First-principles data

When the band of the C-C stretch of CH3 bonded to C (2 modes per cell) at the reacting site after the step O-H* + GaEt3 → O-GaEt2* + C2H6 on hydroxylated monoclinic HfO$_2$($\bar{1}$11) with terminal and bridging OH densities of 2.3 and 2.3 nm⁻² respectively (cell covering 1.3 square nanometres) is calculated with DFT (PBEsol) (remark: not checked against measurements; the product may have lower forms), the infrared intensity (per cell, field normal to the surface) is 0.3 km/mol.
When F on O's site next to Sr on Zr's site in monoclinic ZrO2 (P21/c) (charge 0, spin 1/2, on the O site with 3 Zr at a mean 2.09 Å, about C1 symmetry, nucleus: Zr with 7 O at 2.04 to 2.31 Å, 3.94 Å from the atom with the most spin) is calculated with r²SCAN on HSE06 geometries (remark: this charge is never the stable one), the net spin on the atom (in its Voronoi cell) is 0.006 electrons.
We ran LAK on r²SCAN geometries on an O atom (bonded to 3 Ga; 2.91 Å from the defect) at an O vacancy holding two H (charge +2; as one H on metal and a hydroxyl; the missing O was bonded to 3 Ga; nearest metals Ga at 1.9 Å, Ga at 2.0 Å, Ga at 2.4 Å, In at 3.3 Å and Ga at 3.3 Å) in amorphous indium-gallium oxide (1:1 In:Ga) (remark: such values missed their lab check; a learned potential made the glass) and found that its quadrupole coupling C_Q of ¹⁷O is 5.81 MHz.
When F diffusion along the coincidence interface of Cu(111) with bcc Ta(110) (14:10 interface supercell, azimuthal rotation 10.2°, misfit strain of 3.1% and -2.7% taken up by Ta) is calculated with RPBE (remark: the same calculation in r2SCAN missed its lab check; an idealized interface), the energy of the substitutional F above the most stable state of F there is 0.29 eV, the energy of the pair of substitutional F and a vacancy on Cu sites above the most stable state of F there is 0.19 eV and the energy of the interstitial F above the most stable state of F there is 0.00 eV.